First-principles data

In$_3$Al$_3$AsN$_4$Sb in Cm / optB88-vdW (remark: doubtful: it includes the strain energy of another functional's geometry) / formation energy from the elements -0.37 eV/atom
Ga$_5$As$_4$Sb in Cm / r2SCAN meta-GGA / formation energy from the elements -0.40 eV/atom
HfCuPtPd in Pmmm / HSE06 hybrid DFT (remark: doubtful: it includes the strain energy of another functional's geometry) / formation energy from the elements -0.72 eV/atom
Ni3Zn2Al in Cmmm / HSE06 hybrid DFT / formation energy from the elements -0.41 eV/atom
AgCuTlInSe$_4$ in I$\bar{4}$ / r2SCAN meta-GGA / formation energy from the elements -0.41 eV/atom
Re3S4SeTe in Cm / rVV10 / formation energy from the elements -0.27 eV/atom
Rh$_4$CuAl$_5$ in P$\bar{6}$m2 / HSE06 hybrid DFT / formation energy from the elements -0.81 eV/atom
K2HgTe in Fm-3m / PET-OMat-S (machine-learned potential) / formation energy from the elements -0.78 eV/atom
MgRhCuGa in F$\bar{4}$3m / optB88-vdW / formation energy from the elements -0.38 eV/atom
HfTaNbAu in F$\bar{4}$3m / GGA-PBEsol / formation energy from the elements -0.10 eV/atom
Mg$_3$Al in Pm$\bar{3}$m / rSCAN / formation energy from the elements 0.01 eV/atom
InGaAlSb$_3$ in Cm / r2SCAN meta-GGA / formation energy from the elements -0.24 eV/atom
SrNi$_2$In$_3$ in P6/mmm / PET-OMat-S (machine-learned potential) / formation energy from the elements -0.21 eV/atom
Ta$_2$NbVN$_4$ in Pmm2 / GGA-PBEsol / formation energy from the elements -1.30 eV/atom
Al$_3$BN$_2$P$_2$ in P$\bar{4}$m2 / AM05 / formation energy from the elements -0.71 eV/atom
SnPt$_3$S$_4$Se$_2$Te$_2$ in P1 / HSE06+D3(BJ) / formation energy from the elements -0.47 eV/atom
Y$_3$Si in Pm$\bar{3}$m / OFR2 / formation energy from the elements -0.24 eV/atom
RuNiPt$_2$ in Fm$\bar{3}$m / GGA-PBEsol / formation energy from the elements 0.26 eV/atom
CSi11 in P3m1 / PET-MAD-S 1.6 (machine-learned potential) / formation energy from the elements 0.18 eV/atom
Sr$_3$S$_2$Te in P$\bar{3}$m1 / PET-OMAD-S+D3(BJ) (machine-learned potential) / formation energy from the elements -2.15 eV/atom
Ba$_4$SbTe$_2$Cl in I4/mmm / r2SCAN meta-GGA / formation energy from the elements -2.01 eV/atom
KRb3AuICl2 in Pm / TM / formation energy from the elements -1.42 eV/atom
Zn$_2$Cd$_2$Se$_3$Te in Pm / GGA-PBEsol / formation energy from the elements -0.51 eV/atom
YTlSTe in R3m / DFT-LDA / formation energy from the elements -1.31 eV/atom